Calculated properties

Q: What does r2SCAN meta-GGA give for a (110)-oriented surface of Fe5Pt2PdNi2 (space group Pmmm) (t_film = 8.5 Å) (remark: doubtful: it includes the strain energy of another functional's geometry)?
A: The surface energy is 1.93 J m⁻².

Task: estimate the MACE-MPA-0 (machine-learned potential) result for the (001) surface of MoIr2 (space group I41/amd) (11.5 Å film).
Answer: surface energy 2.98 J m⁻²

Task: estimate the MACE-MPA-0 (machine-learned potential) result for a (11-20)-oriented surface of LaFeSi2 (space group R-3m) (t_film = 7.8 Å).
Answer: surface energy 1.23 J m⁻²

Q: What does r2SCAN meta-GGA give for a (010)-oriented surface of BaCF (space group C2/m) (t_film = 8.7 Å)?
A: The surface energy is 0.56 J m⁻².

Task: estimate the r2SCAN meta-GGA result for a (10-10)-oriented surface of FrMnBr3 (space group P63/mmc) (t_film = 13.2 Å) (remark: not the ground state).
Answer: surface energy 0.11 J m⁻²

Task: estimate the r2SCAN+SOC result for a (001)-oriented surface of La8Al2Ge (space group C2/m) (t_film = 13.4 Å) (remark: doubtful: it includes the strain energy of another functional's geometry).
Answer: surface energy 0.86 J m⁻²

Q: What does r2SCAN meta-GGA give for a (100)-oriented surface of ZrIn3 (space group I4/mmm) (t_film = 6.3 Å)?
A: The surface energy is 1.22 J m⁻².

Task: estimate the DFT (PBEsol) result for a (100)-oriented surface of CeRh2Sn2 (space group P4/nmm) (t_film = 4.4 Å).
Answer: surface energy 0.93 J m⁻²